| compound | symmetry | system | theory | remark | result |
|---|---|---|---|---|---|
| HgNaN3O6 | R3 | - | DFT (r2SCAN) | doubtful: two programs disagree under PBEsol | average electron effective mass 0.45 mₑ |
| 1T-PdSe2 | - | uniaxial [1-100] strain of +1% | DFT (r2SCAN) | - | density of electronic states g(E) within roughly 0.2 eV on either side of the Fermi level 0.373 states/eV per atom; ⟨vF⟩ 5.007 10⁵ m/s; energy relative to the unstrained structure 0.638 meV atom⁻¹; σ_uniaxial (tensile > 0) 0.983 GPa |
| CrHfN | P4/nmm | uniaxial [001] strain of -1% | DFT (r2SCAN) | - | strain averaged over the two transverse directions 0.213 % |
| SnYLa2Sb | Pmc21 | - | DFT (PBEsol) | - | formation energy per atom -0.94 eV/atom |